Computed values

## TeMoO6, sheet
DFT (PBE) results
remark: doubtful
vacuum work function: 9.34 eV

## ordered Zr₀.₂₅Ti₀.₇₅O₂ (C222), +2.4% biaxial strain in the (100) plane
GFN1-xTB (tight binding) results
remark: doubtful
hole eff. mass (directional harmonic avg.): 2.257 mₑ